First-principles data

compound & symmetry & case & theory & work function [eV] \\
\hline
Y2HfN3 & I4/mmm & (001) surface, 14.1 Å film & rev-vdW-DF2 & 1.8 \\
cubic CoNiAs & F-43m & (110) surface plane, 3.8-Å-thick slab & r2SCAN+rVV10 & 4.8 \\
Mn4GaAl5 & C2/m & (100) surface, 5.9 Å film & DFT-r2SCAN & 4.3 \\
tetragonal SrZn2Al2 & I4/mmm & (100) surface plane, 6.3-Å-thick slab & DFT-r2SCAN & 3.6 \\
TaRh2Al & P4/mmm & (110) surface, 10.2 Å film & DFT (LDA) & 4.7 \\
Sc5Ir4Ga & P4/mmm & (110) surface, 9.1 Å film & DFT (LDA) & 3.7 \\
FePt2Ni & I-4m2 & (100) surface, 9.3 Å film & MS-B86bl & 4.8 \\
hexagonal HfTaB4 & P6/mmm & (11-20) surface plane, 7.8-Å-thick slab & r2SCAN+SOC & 4.9 \\